Calculated properties

[PBE] ScCu3In2O6 (C2/m), neutral H interstitial defect, supercell size: 36 atoms: net μ_spin per cell = 0.946 μ_B, maximum local spin moment = 0.201 μ_B
[LDA] ordered Sn0.25Si0.75C(11-20) surface (P3m1), film 8.0 angstroms in thickness: electron affinity (EA) = 4.86 eV
[PBEsol] ordered GeSe0.5S0.5, two-dimensional crystal: electron affinity (EA) = 3.39 eV
[rSCAN] Li6VBr4Cl4 (I4/mmm) (remark: doubtful: it includes the strain energy of another functional's geometry): ΔE_f = -1.86 eV atom⁻¹
[GW (G0W0 from PBE)] w-aluminium nitride: calculated bandgap energy = 5.58 eV [measured: band gap 6.2 eV (wurtzite, 298 K)]
[r2SCAN] HfSnMoS6, two-dimensional crystal: IP = 5.86 eV
[HSE06] diamond cubic Si (Fd-3m), (110) surface, 5.8 Å film, hydrogen-capped: electron affinity (EA) = 3.11 eV
[HSE06] GeTe, (11-20) film, about 13 Å thick: calculated bandgap energy = 1.04 eV
[PBE] YPd3N2I2 (Cc), Te substituting for I (3-fold site), 1 in 8: density of states within about 0.4 eV of the Fermi energy = 0.424 states/eV per atom
[PBEsol] Zr2AsP3S12 (Pm) (remark: doubtful: it includes the strain energy of another functional's geometry): ΔE_f = -0.74 eV atom⁻¹
[LDA] wurtzite indium(III) phosphide(10-10) surface, film 10.9 angstroms in thickness: E_surf = 0.70 J m⁻² [measured: InP (F-43m): surface energy 0.86 J/m² (single crystal, (110) face, indentation bend fracture)]
[r2SCAN] Al3PAs2 (Cm): lattice parameter a = 17.28 Å, lattice constant b = 3.964 Å, unit-cell edge length c = 7.931 Å
[PBEsol] TiCu2 (Cmcm): calculated bandgap energy = 0.00 eV
[PBEsol] NiCu(11-20) surface (P-6m2), film 4.9 angstroms in thickness: mean nearest-neighbour (NN) spacing = 2.381 Å, film thickness (nucleus to nucleus) = 3.632 Å, smallest interatomic separation = 2.348 Å
[r2SCAN] PbSrNb2O6 (I-42m), (100) surface, 11.5 Å film: work function Φ = 3.11 eV
[PBE+D3(BJ)] ordered W0.5Mo0.5S2 (Pm), two-dimensional crystal, N = 4 layers: cleavage energy E_cl = 0.57 J m⁻²
[optB88-vdW] WMo3S7Se (P3m1), P incorporated on the S sublattice (site 2 of 7), 1/28 substitution: calculated electronic gap between occupied and empty levels = 0.000 eV
[PBEsol] orthorhombic ruthenium ditelluride(100) surface, film 8.0 angstroms in thickness: work function Φ = 4.66 eV
[PBEsol] CaH12O6Br2 (P321), neutral Br vacancy, 42-atom cell, from the pure elements: defect formation enthalpy ΔH_f = 3.98 eV
[PBE] In8N7As (Cm), Zn incorporated on the In sublattice (site 8 of 8), Zn doping level: 12.5%: lattice parameter a = 26.24 Å, lattice constant b = 3.547 Å, unit-cell edge length c = 6.297 Å, ⟨d_NN⟩ (dopant site, 4-fold coordination) = 2.343 Å, volume change per atom = 2.433 %
[PBE+D3(BJ)] tetragonal bismuthyl chloride (P4/nmm), two-dimensional crystal, N = 2 layers: mean nearest-neighbour (NN) spacing = 2.573 Å, thickness between the outermost atoms = 12.78 Å, average interlayer distance d = 7.445 Å
[PBE] TlSbPBr(11-20) surface (R3m), film 7.9 angstroms in thickness: IP = 4.27 eV
[PBE] BaPb (Cmcm): atomic volume = 44.1 Å3/atom
[rev-vdW-DF2] 2H-tungsten telluride, neutral interstitial Te, 24-atom cell, Te-rich growth conditions: defect formation enthalpy ΔH_f = 4.26 eV